Crystal & Functional & Remark & Allen-Feldman thermal conductivity at 300 K [W/(m K)] & Thermal diffusivity at 300 K [mm²/s] \\
\hline
a-Al₂O₃-Y₂O₃-HfO₂-TiO₂ (molar ratio 33.1:17.3:28.6:21.1) & r2SCAN+rVV10 & a learned potential made the glass; this method failed its lab check; its conductivities tend to be low & 0.961 & 0.393 \\
amorphous Ta52Ba19Ti17Ge12 oxide & r2SCAN+rVV10 & a learned potential made the glass; this method failed its lab check; its conductivities tend to be low & 0.602 & 0.282 \\
amorphous MgO-doped SiO₂ (10 mol% MgO) & r2SCAN+rVV10 & a learned potential made the glass; this method failed its lab check; its conductivities tend to be low & 0.985 & 0.561 \\
a-Si₀.₈₁La₀.₁₄Al₀.₀₅O₁.₄₁N₀.₃₃ & r2SCAN+rVV10 & a learned potential made the glass; this method failed its lab check; its conductivities tend to be low & 0.845 & 0.443 \\
a-Si₀.₃C₀.₄₁N₀.₀₉H₀.₂ (density 2.098 g/cm³) & r2SCAN+rVV10 & a learned potential made the glass; this method failed its lab check; its conductivities tend to be low & 0.797 & 0.456 \\
a-Hf₀.₇₂Al₀.₂₈O₀.₇₄N₀.₇₄ & r2SCAN+rVV10 & a learned potential made the glass; this method failed its lab check; its conductivities tend to be low & 0.754 & 0.312 \\
amorphous Hf82Mg10La8 oxide & r2SCAN+rVV10 & a learned potential made the glass; this method failed its lab check; its conductivities tend to be low & 0.845 & 0.329 \\
a-B₀.₅₁N₀.₄₁H₀.₀₈ (density 2.849 g/cm³) & r2SCAN+rVV10 & a learned potential made the glass; this method failed its lab check; its conductivities tend to be low & 1.99 & 0.832 \\
amorphous SiO₂-doped Al₂O₃ (23 mol% SiO₂) & r2SCAN+rVV10 & a learned potential made the glass; this method failed its lab check; its conductivities tend to be low & 1.41 & 0.592 \\
a-SnO₂-In₂O₃-WO₃ (molar ratio 68.3:24.2:7.5) & r2SCAN+rVV10 & a learned potential made the glass; this method failed its lab check; its conductivities tend to be low & 0.748 & 0.312 \\
amorphous Si oxynitride with 13% N & r2SCAN+rVV10 & a learned potential made the glass; this method failed its lab check; its conductivities tend to be low & 0.996 & 0.578 \\
a-Te₄₉Se₃₉Sb₁₂ & r2SCAN+rVV10 & a learned potential made the glass; this method failed its lab check; its conductivities tend to be low & 0.143 & 0.118 \\
a-Al₂O₃-SiO₂-SrO (molar ratio 41.8:46.8:11.3) & r2SCAN+rVV10 & a learned potential made the glass; this method failed its lab check; its conductivities tend to be low & 1.07 & 0.497 \\
amorphous Sn51Al30Ga19 oxide & r2SCAN+rVV10 & a learned potential made the glass; this method failed its lab check; its conductivities tend to be low & 0.877 & 0.351 \\
a-Se₅₆Si₃₆Ge₈ & r2SCAN+rVV10 & a learned potential made the glass; this method failed its lab check; its conductivities tend to be low & 0.175 & 0.138 \\
a-Al₂O₃-HfO₂-ZrO₂ (molar ratio 37:43.8:19.2) & r2SCAN+rVV10 & a learned potential made the glass; this method failed its lab check; its conductivities tend to be low & 0.964 & 0.386 \\